First-principles data

GaB3Sb3As (Pmm2)
functional: DFT-HSE06
calculated minimum vertical band gap: 1.166 eV
m_h* (harmonic average over directions): 0.196 m_0

Mg2AsN3 (No. 36)
functional: PBEsol+D3(BJ)
calculated minimum vertical band gap: 2.864 eV

Nb2Cu4TlKS8 (No. 6)
functional: DFT-HSE06
calculated minimum vertical band gap: 2.502 eV

HfBa2Se4 (No. 139)
functional: DFT-HSE06
calculated minimum vertical band gap: 1.373 eV

AuSc5S8 (No. 216)
functional: DFT-HSE06
calculated minimum vertical band gap: 1.831 eV

In3Ga3AlSb7 (R3m)
functional: DFT-HSE06
calculated minimum vertical band gap: 0.279 eV

SrMgAsH (P3m1)
functional: GW (G₀W₀@HSE06)
calculated minimum vertical band gap: 3.559 eV

Sn2OFBr (No. 67)
functional: DFT-HSE06
remark: doubtful: the cell's symmetry or starting geometry may have kept it from a lower structure
calculated minimum vertical band gap: 2.669 eV